Calculated properties

Sc₄AgZnGa₂ [No. 166]
functional: r2SCAN
lattice constant a: 4.750 Å
lattice constant c: 23.27 Å

La₂Rh₃Zn [No. 166], Cu on the Zn site (Cu(Zn)), 1 in 4
functional: r2SCAN
lattice constant a: 5.691 Å
lattice constant c: 12.05 Å
mean distance from the doped site to its 6 nearest neighbours: 2.593 Å
change in volume per atom: -0.730 %

CaSnO3 [Pnma], P substituting for O (next to 2 Ca and 2 Sn), 1 in 24
functional: HSE06
lattice constant a: 5.683 Å
lattice constant b: 8.082 Å
lattice constant c: 5.577 Å
mean distance from the doped site to its 4 nearest neighbours: 2.546 Å
change in volume per atom: 3.865 %

MgCu₂SiSe₃Te [No. 8], Ge on the Si site (Ge(Si)), 1 in 4
functional: r2SCAN
lattice constant a: 8.232 Å
lattice constant b: 8.194 Å
lattice constant c: 6.872 Å
mean distance from the doped site to its 4 nearest neighbours: 2.454 Å
change in volume per atom: 0.730 %

Al₄N₃P [No. 6]
functional: r2SCAN
lattice constant a: 5.288 Å
lattice constant b: 3.278 Å
lattice constant c: 5.756 Å

SrRuGa [P4/nmm]
functional: r2SCAN
lattice constant a: 4.586 Å
lattice constant c: 6.782 Å
density: 6.018 g/cm³
mean distance to the nearest neighbour: 2.703 Å
shortest distance between two atoms: 2.496 Å

Hf₄SiN₂ [No. 63]
functional: r2SCAN
lattice constant a: 3.368 Å
lattice constant b: 10.81 Å
lattice constant c: 11.28 Å

Ca₄Rh₃H₁₂ [No. 229]
functional: r2SCAN
lattice constant a: 7.253 Å

MgSb₂ [No. 64]
functional: r2SCAN
lattice constant a: 8.824 Å
lattice constant b: 9.258 Å
lattice constant c: 12.63 Å
density: 5.171 g/cm³
mean distance to the nearest neighbour: 2.876 Å
mean distance from Sb to its 7 nearest neighbours: 3.159 Å

Co₂HfSi₂ [No. 139], Ca on the Hf site (Ca(Hf)), 1 in 5
functional: r2SCAN
lattice constant a: 3.735 Å
lattice constant c: 9.552 Å
mean distance from the doped site to its 16 nearest neighbours: 2.976 Å
change in volume per atom: 1.962 %

Hg₃SeTe₂ [No. 156]
functional: r2SCAN
lattice constant a: 4.561 Å
lattice constant c: 22.31 Å

Lu2Cu2In [P4/mbm]
functional: r2SCAN
lattice constant a: 7.292 Å
lattice constant c: 3.708 Å
density: 9.969 g/cm³
mean distance to the nearest neighbour: 2.716 Å
shortest distance between two atoms: 2.514 Å

SrAl₂Se₄ [No. 66], In on the Al site (In(Al)), 1 in 16
functional: r2SCAN
lattice constant a: 6.261 Å
lattice constant b: 11.03 Å
lattice constant c: 11.07 Å
mean distance from the doped site to its 4 nearest neighbours: 2.582 Å
change in volume per atom: 0.666 %

ScCuGa₂ [No. 63]
functional: r2SCAN
lattice constant a: 4.102 Å
lattice constant b: 9.701 Å
lattice constant c: 6.379 Å
density: 6.488 g/cm³
mean distance to the nearest neighbour: 2.574 Å
shortest distance between two atoms: 2.502 Å

Co4Ni [Immm]
functional: PBEsol
lattice constant a: 2.443 Å
lattice constant b: 3.485 Å
lattice constant c: 12.22 Å
density: 9.399 g/cm³
mean distance to the nearest neighbour: 2.432 Å
shortest distance between two atoms: 2.430 Å

BaSbSe₂F [No. 14], Na on the Ba site (Na(Ba)), 1 in 8
functional: r²SCAN+D3(BJ)
lattice constant a: 14.33 Å
lattice constant b: 6.200 Å
lattice constant c: 6.134 Å
mean distance from the doped site to its 4 nearest neighbours: 2.403 Å
change in volume per atom: -1.452 %